* clean (0001) facet of Ru, reaction FC6H4NH2 → C6H5FN* + H* (by C-H scission), surface cell area 1.01 nm²: r²SCAN+rVV10 (remark: not checked against measurements) reaction energy (from the separated reactants to the adsorbed products) -3.09 eV